DFT results

crystal; symmetry; case; functional; result
Zr2Hf3Ir; R-3m, #166; constrained to the Zr2Ti3Ir lattice; rSCAN; DOS near EF (about ±0.2 eV) 0.743 states/eV per atom
NiGa2Se4; P-42m, #111; -; r2SCAN meta-GGA; "DOS near EF (about ±0.2 eV) 0.212 states/eV per atom; spin polarization near the Fermi level -92.91 %; largest local magnetic moment (spin contribution) 1.300 μB"